Simulation summary

compound, case, method, remark, result
O vacancy near the amorphous SiO₂/β-Ga₂O₃(2̄01) interface, "at a depth of 3.1 Å in amorphous SiO₂ from interface 2, 2-fold coordinated by Si", HISS, one site in one model; a metastable level in HSE06; not converged with the cell's size; the same calculation in HSE06 missed its lab check, ε(+1/0) − E_VBM(β-Ga₂O₃) 2.19 eV
N on O's site with added H near the interface of amorphous Al2O3 on β-Ga2O3(-201), 3.3 Å into β-Ga₂O₃ from interface 1, TASK, one site in one model; one charge is only metastable; the passivant doesn't stay bonded at the defect; includes a wider rearrangement of the stack; an unsure charge correction; the same calculation in HSE06 missed its lab check, ε(+6/+5) − E_VBM(β-Ga₂O₃) -0.37 eV